HSE06 run on an As vacancy near the interface of pseudomorphic In0.5Al0.5As on In0.5Ga0.5As(001), 8.1 Å into the In0.5Al0.5As from interface 2, at a site bonded to 2 Al + 2 In (remark: one site in one model; the defect moves or rebonds away from this site) finished: total spin magnetic moment (q = -3) = 0.00 μ_B, closest Al···In approach across the vacancy at charge state -3 = 2.67 angstrom
HSE06-D3(BJ)//r2SCAN+rVV10 run on amorphous SiO2 with 4.1 F per nm², etch step (*O)2SiF2 + ClF3(g) → (*O)SiF3 + *OClF2 (ClF3 breaking the Si-O back bond), at the Si that starts bonded to F at 1.56, F at 1.58, O at 1.60 and O at 1.61 Å, whose 1.61 Å bond breaks, 1.45 nm² cell (remark: one edge is a state of the slab's back; one patch of a glass that a learned potential made; one site of one small amorphous model; the surface is metastable, as it has a lower form) finished: calculated initial thin-slab band gap including surface states = 7.63 eV, slab HOMO energy vs. vacuum before the reaction step = -9.82 eV, vacuum-referenced lowest unoccupied eigenvalue of the slab prior to the step = -2.19 eV, calculated thin-slab band gap including surface states at the transition state = 4.24 eV, calculated E_g of the thin slab with adsorbed products, surface states included = 5.02 eV
r²SCAN run on interstitial H in amorphous In2O3 (in cells of 150 atoms), charge -1, with H bonded to In at 1.82 Å, In at 2.05 Å, and 2.33 Å from the nearest O (remark: a learned potential made the glass; this method's wavenumbers just missed their lab check) finished: top harmonic frequency among the H vibrations = 1587 1/cm, Q_B(H) = -0.45 e
HSE06 run on ordered Hf₀.₅Zr₀.₅O₂ [No. 7], tungsten-vacancy pair (W_Hf–V_O), an ordered alloy, in its lowest form at each charge (remark: the supercell may bias an open shell's anisotropy; not checked against measurements) finished: minimum principal component of the elastic dipole tensor, charge state +3, Fermi level at the valence band maximum (positive for expansion) = -10.4 eV, median eigenvalue of P_ij for q = +3 and E_F = E_v (positive = lattice expansion) = -2.2 eV, P_max(q = +3, E_F = E_VBM), largest eigenvalue of the elastic dipole tensor (positive = expansion) = 5.7 eV